{"formula": "magnesium germanium nitride", "sg": "P3m1", "xc": "AM05", "frequency of the lowest Γ-point optical mode (negative values denote imaginary frequencies) [1/cm]": 155.6}
{"formula": "BaAg2SnS4", "sg": "I222", "case": "-1.2% [010] uniaxial strain", "xc": "DFT (PBEsol)", "frequency of the lowest Γ-point optical mode (negative values denote imaginary frequencies) [1/cm]": 43.68}
{"formula": "RbCu2VS4", "sg": "Ama2", "case": "+4.5% shear strain between [100] and [010]", "xc": "DFT (r2SCAN)", "frequency of the lowest Γ-point optical mode (negative values denote imaginary frequencies) [1/cm]": 49.26}
{"formula": "PdSe2F", "sg": "C2221", "case": "+2% uniaxial strain along [100]", "xc": "DFT (r2SCAN)", "frequency of the lowest Γ-point optical mode (negative values denote imaginary frequencies) [1/cm]": 61.73}
{"formula": "Zn5Pb", "sg": "R32", "xc": "DFT (r2SCAN)", "frequency of the lowest Γ-point optical mode (negative values denote imaginary frequencies) [1/cm]": 21.11}
{"formula": "K2Na2SiO4", "sg": "C2/m", "xc": "DFT (PBEsol)", "frequency of the lowest Γ-point optical mode (negative values denote imaginary frequencies) [1/cm]": -293.7}
{"formula": "RhPdCuAl", "sg": "F-43m", "case": "+3% biaxial strain in the (111) plane, other dimensions held", "xc": "PET-OMAD-S (machine-learned potential)", "frequency of the lowest Γ-point optical mode (negative values denote imaginary frequencies) [1/cm]": 143.3}
{"formula": "Cs4AuHCl2", "sg": "P2/m", "case": "+1.5% uniaxial strain along [010]", "xc": "hybrid DFT (HSE06)", "frequency of the lowest Γ-point optical mode (negative values denote imaginary frequencies) [1/cm]": 24.42}
{"formula": "Sc4AsP2Te", "sg": "Cmmm", "xc": "hybrid DFT (HSE06)", "frequency of the lowest Γ-point optical mode (negative values denote imaginary frequencies) [1/cm]": 106.3}
{"formula": "elpasolite Cs2KCuF6", "case": "under biaxial strain of -1.6% in the (111) plane", "xc": "DFT (PBEsol)", "frequency of the lowest Γ-point optical mode (negative values denote imaginary frequencies) [1/cm]": 61.71}
{"formula": "NbRuP", "sg": "F-43m", "xc": "PET-MAD-S 1.6 (machine-learned potential)", "frequency of the lowest Γ-point optical mode (negative values denote imaginary frequencies) [1/cm]": 245.5, "average lattice thermal conductivity at 300 K [W/mK]": 24.33, "mean κ_lat of the monoisotopic crystal at T = 300 K [W/mK]": 25.39}
{"formula": "La2GaCoO6", "sg": "R-3", "case": "in the La2InGaO6 lattice", "xc": "DFT (r2SCAN)", "frequency of the lowest Γ-point optical mode (negative values denote imaginary frequencies) [1/cm]": -438.7}
{"formula": "15R-ZnS", "sg": "R3m", "case": "+0.8% biaxial strain in the (0001) plane", "xc": "DFT (PBEsol)", "frequency of the lowest Γ-point optical mode (negative values denote imaginary frequencies) [1/cm]": 48.44, "direction-averaged optical dielectric constant": 6.038, "directionally averaged long-wavelength refractive index": 2.457, "extraordinary minus ordinary refractive index": 0.008, "expt.": "unstrained ZnS (wurtzite, P63mc): size of the birefringence = 0.004 (single crystal, at 1400 nm); unstrained ZnS (zincblende, F-43m): electronic permittivity = 5, refractive index = 2.3"}
{"formula": "MoP", "sg": "P63/mmc", "xc": "HISS", "frequency of the lowest Γ-point optical mode (negative values denote imaginary frequencies) [1/cm]": 126.0}
{"formula": "ZnN6", "sg": "C2", "xc": "DFT (r2SCAN)", "frequency of the lowest Γ-point optical mode (negative values denote imaginary frequencies) [1/cm]": 54.56, "direction-averaged optical dielectric constant": 2.924, "directionally averaged long-wavelength refractive index": 1.710}
{"formula": "Ti3Zn2Ga", "sg": "P4/mmm", "case": "under biaxial strain of +0.75% in the (001) plane", "xc": "hybrid DFT (HSE06)", "frequency of the lowest Γ-point optical mode (negative values denote imaginary frequencies) [1/cm]": 104.1}
{"formula": "ordered Hf0.25Zr0.5Ti0.25O2", "sg": "Cmm2", "xc": "DFT (PBEsol)", "frequency of the lowest Γ-point optical mode (negative values denote imaginary frequencies) [1/cm]": 79.40, "average lattice thermal conductivity at 300 K [W/mK]": 5.508, "mean κ_lat of the monoisotopic crystal at T = 300 K [W/mK]": 5.526}
{"formula": "ordered Ta0.75Nb0.25AsO", "sg": "P1", "xc": "DFT (PBEsol)", "frequency of the lowest Γ-point optical mode (negative values denote imaginary frequencies) [1/cm]": 88.66}
{"formula": "Cs2SCl4IBr", "sg": "I4mm", "xc": "DFT (r2SCAN)", "frequency of the lowest Γ-point optical mode (negative values denote imaginary frequencies) [1/cm]": 38.25, "direction-averaged optical dielectric constant": 4.014, "directionally averaged long-wavelength refractive index": 2.003}
{"formula": "TaMo4", "sg": "R-3m", "xc": "DFT (r2SCAN)", "frequency of the lowest Γ-point optical mode (negative values denote imaginary frequencies) [1/cm]": 179.7}
{"formula": "Ba2Sb2O5", "sg": "P21/c", "xc": "DFT (r2SCAN)", "frequency of the lowest Γ-point optical mode (negative values denote imaginary frequencies) [1/cm]": 36.84}
{"formula": "B8 magnesium telluride", "case": "under biaxial strain of +0.5% in the (0001) plane", "xc": "DFT (r2SCAN)", "frequency of the lowest Γ-point optical mode (negative values denote imaginary frequencies) [1/cm]": 92.22, "direction-averaged optical dielectric constant": 7.593, "directionally averaged long-wavelength refractive index": 2.756}
{"formula": "molybdenum diselenide", "sg": "P42/mnm", "xc": "DFT-LDA", "frequency of the lowest Γ-point optical mode (negative values denote imaginary frequencies) [1/cm]": -53.14}
{"formula": "Ge2BiInTe5", "sg": "Cm", "xc": "DFT (r2SCAN)", "frequency of the lowest Γ-point optical mode (negative values denote imaginary frequencies) [1/cm]": -63.78}